Calculated properties

1. am-InGaZnO4, O atom (bonded to 1 In, 1 Ga and 1 Zn; 3.85 Å from the defect) at interstitial H (charge -1; as a hydroxyl; nearest metals Zn at 2.3 Å, In at 2.4 Å, Zn at 2.4 Å, Zn at 2.5 Å and Zn at 2.8 Å): LAK on r2SCAN geometries (remark: such values missed their lab check; a learned potential made the glass; it may ionize in a larger cell; metals trap two of the electrons, and in HSE06 such forms are almost never as stable as charge +1; includes a lasting rearrangement of the glass) electric quadrupole coupling constant C_Q of the O-17 nucleus 4.51 MHz